B3LYP-D4/C-PCM predicts that the aqueous cleavage of the Ge-Ge bond of GeH3-GeH3 (a cluster model of germanium) by NH2O⁻ (3 further explicit waters, etchant at 1 mol/L, direct path with no adduct) (remark: this method missed its lab check; ωB97M-V's barriers for Ge and SiGe are far above those from measured etch rates) has a free energy rise between the two structures that determine the ωB97M-V barrier (25 °C) of 125.3 kJ/mol. ωB97M-V/C-PCM//B3LYP-D4 predicts that Si(CH₃)₂(OH)–OSiH₃ + H₂F₃⁻(aq) (Si–O cleavage, low-k SiCOH cluster model) (3 further explicit waters, etchant at 1 mol/L, associative path) (remark: this method missed its lab check; the change with temperature is unreliable) has a common logarithm of the transition-state theory (TST) rate per bond per second in 1 molar etchant at 80 °C of -0.4. r2SCAN ΔSCF predicts that an In atom (with a share of the trapped electrons; neighbours O at 2.11, 2.17 and 2.18 Å; nearest metal In at 2.99 Å; 1.66 Å from the defect) at an O vacancy (charge 0; the missing O was bonded to 4 In; nearest metals In at 1.7 Å, In at 2.4 Å, In at 2.5 Å, In at 2.8 Å and Zn at 3.7 Å) in amorphous indium zinc oxide with an atomic In:Zn ratio of 2:1 (remark: not checked against measurements; a learned potential made the glass; includes a lasting rearrangement of the glass) has a XPS chemical shift ΔE_b of the In 3d level relative to its mean in the defect-free film of -0.26 eV. r2SCAN ΔSCF on r2SCAN+rVV10 geometries predicts that a surface Hf atom (bonded to 5 O, and to N of the adsorbate; 0.8 Å below the adsorbate-free surface's top heavy atom) beside intact adsorbed N2H4 on clean m-HfO₂(001) (coverage 0.95 per nm²) (remark: its lab check passed, but had no case like this; the surface is metastable, as it has a lower form; less sure for a transition metal in a compound) has a Hf 4f7/2 CLS relative to the substrate component of 0.15 eV, an initial-state component of the Hf 4f7/2 binding energy shift with respect to the substrate line of -0.01 eV and a final-state term of ΔE_B(Hf 4f7/2) relative to the substrate peak of 0.16 eV. harmonic transition-state theory on optB88-vdW//rev-vdW-DF2 gives (C5H5)Al(CH₃CH(CH₂)CH₃)(a) → Al(CH₃CH(CH₂)CH₃)(a) + C5H5(a) over Al/Ir-terminated IrAl(110) (remark: the same calculation in rev-vdW-DF2 missed its lab check on barriers; an adsorbate's ring lies on the surface, and has nearly left its metal; the saddle is mainly another motion than the bond's breaking) a log10(k_f/s⁻¹) at 200 °C of 5.6, a log10(k_f/s⁻¹) at 300 °C of 7.0 and a log10(k_f/s⁻¹) at 400 °C of 8.0. ωB97X-D3(BJ) predicts that the transition state of the gas-phase reaction RuCp2 + Si(OCH3)(OSiH3)3 → Ru(CH3O)Cp + Si(OSiH3)3(cyclo[CHCHCHCHCH]) (singlet path, step 1 of 2; second reactant: a molecular model of a methoxy group; surface modeled: silica) (remark: another of the model's groups binds in the highest saddle, which may lie too low) has an interatomic distance R(Ru-C) for the bond cleaved during the reaction of 2.13 angstrom, a Mayer bond index of the Ru-C bond that the reaction cleaves of 1.49, an interatomic distance R(Si-O) for the bond cleaved during the reaction of 1.73 angstrom, a Mayer bond index of the Si-O bond that the reaction cleaves of 0.78, a separation of the ruthenium and oxygen atoms between which the reaction forms a bond of 2.14 angstrom and a bond order (Mayer) of the Ru–O bond formed on going from reactants to products of 0.20. DD-r2SCAN gives the Sn_Si-V_Si associate in α-quartz SiO₂ [#154] (net spin 0 μB at charge -2 and 1 μB at charge -3) (remark: the same atoms are lower as another defect; a lower electronic state was found; it has rearranged away from the named sites; one charge is never the lowest (negative U); an unsure charge correction; one vibration describes it poorly; such barriers missed their lab check, and real ones can be far lower) a classical barrier to electron trapping by the defect in charge state -2, from configuration-coordinate curves of 1.00 eV. LAK on r2SCAN geometries predicts that a Ga atom (bonded to 4 O; 2.83 Å from the defect) at an O vacancy (charge 0; the missing O was bonded to 2 Ga and 1 Zn; nearest metals Zn at 1.6 Å, Ga at 1.7 Å, Ga at 2.3 Å, Ga at 2.8 Å and Zn at 3.7 Å) in a-InGaZnO (In:Ga:Zn = 1:2:1) (remark: such values missed their lab check; a learned potential made the glass; the sign means little, as η is near 1) has a NQCC C_Q for Ga-71 of 21.1 MHz. hybrid DFT (HSE06) gives an O atom (bonded to 1 Si at 1.65 Å, 1 Hf at 2.12 Å and 1 Zr at 2.43 Å; 4.7 Å from the defect's centre; 0.8 Å into the amorphous SiO2 from the SiO2/Hf0.5Zr0.5O2 interface nearest the channel's lower face) at interstitial H (charge +1; 1.2 Å into the amorphous SiO2 from the SiO2/Hf0.5Zr0.5O2 interface nearest the channel's lower face) in a stack of Hf₀.₅Zr₀.₅O₂/SiO₂ bilayer on (001) silicon (remark: one small model of the interface) a q_IAO(O) in the ground state of -0.88 e. r2SCAN+rVV10 gives a free-standing (010) film of 6 cation layers cut from non-polar orthorhombic (Pbcn) Hf0.5Zr0.5O2 (indexed on a 4.9 × 5.7 × 5.2 Å cell, Hf and Zr in alternate planes, with 1 H2O taken up on each face per 26 Å² cell) (remark: not checked against measurements; it may have no barrier to the lower form; sensitive to the arrangement of H; only metastable; the k-mesh can miss a band edge) a depth of the conduction band minimum below the higher of the two surface vacuum levels of 2.53 eV and an electron affinity χ at the face with the lower vacuum level of 2.00 eV. optB88-vdW//rev-vdW-DF2 predicts that the elementary step SiH₃CH₃* → SiH₂CH₃* + H* on RuSi(110) (CsCl structure, Ru/Si termination) precovered with 7.2 Cl nm⁻² (0.97 nm² cell) (remark: not checked against measurements; the layer rearranges into a higher form than its reference, and a lower one may exist; the surface itself rearranges) has a reaction energy E_rxn, non-interacting separate adsorbates of 0.11 eV. rev-vdW-DF2 predicts that the reaction Ni(Cp)* + H* → Ni* + CpH* on Ni/Si-terminated NiSi(010) (axes b < a < c) (remark: this method puts whole depositions too far uphill) has a reaction energy E_rxn, non-interacting separate adsorbates of -0.29 eV. r2SCAN+rVV10//rev-vdW-DF2 gives RhCl(CO)₂ adsorbed on the Rh(111) surface precovered with 11.9 × 10^14 Al atoms/cm² (1.01 nm² cell) (remark: the same calculation in rev-vdW-DF2 missed its lab check on clean surfaces; a bond is so stretched that an adsorbate may be little more than its pieces; an adsorbed state may be short-lived; it may split as it lands; the search may have missed a lower arrangement of the layer; the slab's lower magnetic state isn't used) an energy of adsorption (negative = exothermic) of -4.43 eV and a weakening of adsorption relative to the clean surface (positive if weaker) of -0.30 eV. r2SCAN with half a core hole predicts that an O atom (neighbours Ga at 1.80 Å (which has 4 O), Ga at 1.84 Å (4 O), Zn at 2.03 Å (4 O)) in a-InGaZnO₄ (low density, 4.75 g/cc) (defect-free, quenched sample 6, 1 eV broadening, energy scale calibrated to ZnO's measured peak) (remark: such values missed their lab check; a learned potential made the glass) has a X-ray absorption onset E_onset at the O K edge (0.25 Mb criterion) of 532.43 eV, a spectral centroid E_c of the oxygen K-edge absorption in the range 528 to 548 eV of 539.22 eV, an O K-edge NEXAFS peak position (1st of 2) of 536.8 eV and an O K-edge photoabsorption peak location (no. 2 of 2) of 538.6 eV. r2SCAN+rVV10 gives the reaction O-H* + BCl3 → O-BCl2* + HCl (first ligand exchange) on wurtzite ZnO(10-10), hydroxylated with 3.0 nm⁻² terminal OH, 3.0 nm⁻² bridging OH and 3.0 nm⁻² H₂O (1.34 nm² cell) (remark: this method missed its lab check on barriers; other bonds change too; the products lie above the transition state; the saddle covers only part of the step) an activation barrier from the adsorbed state of 0.44 eV and an E_TS relative to separated reactants of -1.48 eV. r2SCAN on r2SCAN+rVV10 geometries predicts that the reaction Si-O + NH3 → Si-NH2 + H-O of one molecule with one Si-O bond in amorphous phase of Y₂Si₂O₇ (at one 1.61 Å bond picked for a low transition state, with the attacked Si bonded to 4 O, and the leaving O to 1 Si and 2 Y at angles of 120° and 130° to the bond) (remark: the same calculation in r2SCAN+rVV10 missed its lab check on reaction energies; a learned potential made the glass; other bonds change too; the search is unsure in glasses with a metal; the attacked bond doesn't fully break) has a ΔE_r with respect to the isolated gas molecule and the empty glass host (exothermic if < 0) of 0.65 eV. hybrid DFT (HSE06) gives Zn on Ga's site next to a vacancy of As in zinc-blende GaAs [F-43m] (charge +1, spin 1/2, about Cs symmetry, nucleus: As with 4 Ga at 2.45 to 2.46 Å, 6.19 Å from the atom with the most spin) (remark: this charge is never the stable one; the sign means little, as η is near 1) a ⁷⁵As nuclear quadrupole coupling constant of -4.08 MHz and an EFG asymmetry parameter η of 0.92. LAK ΔSCF on r2SCAN geometries predicts that a Zn atom (neighbours O at 1.90, 1.90 and 1.91 Å; nearest metal Zn at 2.74 Å; 2.08 Å from the defect) at an O vacancy (charge +2; the missing O was bonded to 4 Zn; nearest metals Zn at 2.0 Å, Zn at 2.1 Å, Zn at 2.3 Å, Zn at 2.5 Å and Zn at 3.3 Å) in amorphous indium zinc oxide with an atomic In:Zn ratio of 1:5 (remark: not checked against measurements; a learned potential made the glass; includes a lasting rearrangement of the glass; without the cell's charged background, about 0.2 eV higher per unit of positive charge) has a XPS chemical shift ΔE_b of the Zn 2p level relative to its mean in the defect-free film of 0.94 eV. rev-vdW-DF2 gives an ordered monolayer of the amine C6H7N (R-NH2 → RNH2*, R = phenyl) on bare Ti(0001) surface (3.37 molecules per nm², 1 per cell) (remark: r2SCAN+rVV10's magnetism here may be an artefact; a ring has leant over, and binds through its carbons; without spin, though the layer may be magnetic) a mean number of adsorbate–substrate bonds of 18 per molecule and an avg. bond length, adsorbate C to substrate Ti of 2.39 angstrom. optB88-vdW//rev-vdW-DF2 predicts that the H-elimination step Mo((CH₃)₃CN)2(N(CH₃)₂)2* → Mo(CH₃C(CH₂)(CH₃)N)((CH₃)₃CN)(N(CH₃)₂)2* + H* on an Mo(321) surface carrying 5.4 Si atoms nm⁻² (1.67 nm² cell) (remark: the same calculation in rev-vdW-DF2 missed its lab check on clean surfaces' barriers; the clean surface was searched harder than the layer) has a transition-state destabilisation relative to the clean surface, both energies referenced to the gas (positive = less stable) of 1.89 eV. hybrid DFT (HSE06) predicts that the Y_Al-Oᵢ associate in alpha-Al₂O₃ [#167] (charge +2, spin 1, about C1 symmetry, nucleus: Al with 6 O at 1.80 to 2.04 Å, 3.19 Å from the atom with the most spin) (remark: the isotropic part lacks core polarization) has an a_iso(²⁷Al) of 6.98 MHz and a ²⁷Al dipolar hyperfine coupling b (A_∥ = a_iso + 2b) of 2.13 MHz. harmonic transition-state theory on RPBE//rev-vdW-DF2 gives the decomposition of adsorbed SiClN(C(CH₃)(NCH(CH₃)₂))(CH(CH₃)₂) to adsorbed SiN(C(CH₃)(NCH(CH₃)₂))(CH(CH₃)₂) and an adsorbed chlorine atom on the Co/Si-terminated (110) surface of CoSi₂ (remark: an earlier saddle may be higher; no saddle was found on the path) a log10(k_f/s⁻¹) at 200 °C of 11.0, a log10(k_f/s⁻¹) at 300 °C of 11.6, a log10(k_f/s⁻¹) at 400 °C of 12.0 and a common logarithm of the rate constant of the back reaction in s⁻¹ per site, at 300 °C and unit coverages of 2.7. DFT (r2SCAN) gives the Al_La-Hf_La associate in hexagonal La₂O₃ (charge +1) a Q_O (Bader, single atom at r = 3.8 Å from the defect centre) of -1.41 e, an average partial charge from Bader analysis of 2 lanthanum atoms 4.2 Å away from the defect center of 2.09 e, an average partial charge from Bader analysis of 2 oxygen atoms 4.4 Å away from the defect center of -1.38 e, a Q_La (Bader, single atom at r = 4.9 Å from the defect centre) of 2.09 e and a Q_O (Bader, single atom at r = 5.3 Å from the defect centre) of -1.40 e. DFT (PBEsol) predicts that tetragonal Sn [#141] (white-tin-type structure, in tension along [100], other stresses relaxed) (remark: not checked against measurements; so low a stress is rough, and there may be a later peak; the functionals may not fail in the same way; the crystal gives way abruptly) has an engineering strain at the peak of the tensile stress–strain curve of 2.5 %. r2SCAN+rVV10 predicts that a single Ag adatom at a close-packed step of Ta(110) (remark: this method missed its lab check on barriers; the program warned about an electronic state; the slab's magnetism may be an artefact) has a terrace migration energy for hopping, upper terrace of 0.299 eV, a downhill hopping barrier across the step, from the upper edge of 0.553 eV and an Ehrlich–Schwöbel barrier via hopping (saddle-point energy at the step minus that on the terrace) of 0.441 eV. DFT (r2SCAN) predicts that cubic NbN [#225] (under a constant hydrostatic pressure of 4 GPa, in tension along [111], other stresses relaxed, stress and strain counted from the hydrostatic state) (remark: in r2SCAN the structure is unstable, or nearly so, even before it's strained) has a lateral strain normal to both the tensile axis and [1-10] at 60% elongation of -9.8 %. r2SCAN with semicore states predicts that a Zn atom (bonded to 4 O at 1.94 to 2.04 Å) in amorphous Ga-Zn oxide (Ga:Zn = 1:5) (defect-free, quenched sample 5) (remark: such values missed their lab check; a learned potential made the glass) has a ⁶⁷Zn quadrupolar coupling constant C_Q of 20.7 MHz. DD-r2SCAN gives an Ir_Zr center in baddeleyite (ZrO₂) (net spin 1 μB at charge -2 and 0 μB at charge -3) (remark: one charge is never the lowest (negative U); such values missed their lab check) a FWHM at 0 K of the luminescence from electron capture by a centre of charge -2 of 0.49 eV. r2SCAN with semicore states predicts that an O atom (bonded to 1 Ga and 2 Zn at 1.83 to 1.98 Å) in a-InGaZnO (In:Ga:Zn = 1:3:6) (defect-free, quenched sample 5) (remark: such values missed their lab check; a learned potential made the glass; the sign means little, as η is near 1) has a ¹⁷O quadrupole coupling constant (C_Q) of 4.92 MHz. DFT (r2SCAN) predicts that Ni substituting for Si at the (112)[1-10] symmetric tilt grain boundary in C11b WSi2 (most stable site, one solute atom per 0.82 nm²) has a nearest Si neighbour distance from the Ni solute of 2.16 angstrom, a nearest W neighbour distance from the Ni solute of 2.57 angstrom, a Bader charge of the Ni solute of -0.84 e, a m_Hirshfeld of the Ni solute of 0.00 μ_B and a Voronoi cell volume of the Ni solute of 13.7 Å^3. r2SCAN+rVV10 predicts that tetragonal (P42/nmc) ZrO2 with La on 12.5% of the cation sites and W on 6.25% of the cation sites (stress-free, one quasi-random Zr26La4W2O64 cell) (remark: this method missed its lab check; the tetragonal cell is distorted, and is tetragonal only on average; the cell is held, and may deform if free; functionals disagree widely) has a mean static relative permittivity at constant strain of 50.7, a minimum principal value of the static relative permittivity tensor at fixed strain of 25.1, an intermediate principal static dielectric constant at constant strain of 47.6 and a highest principal static k value at fixed strain of 79.3. TASK on r2SCAN geometries gives wurtzite CdS (P63mc) with Al on 6.25% of the Cd sites (1.2×10²¹ cm⁻³) (periodic array of neutral dopants, at the undoped r2SCAN+rVV10 lattice, no spin-orbit coupling) (remark: not checked against measurements) an electron–dopant coupling strength (RMS matrix element × cell volume, Δk = 0.47 Å⁻¹, 0.85 eV from the CB edge) of 80 eV Å³.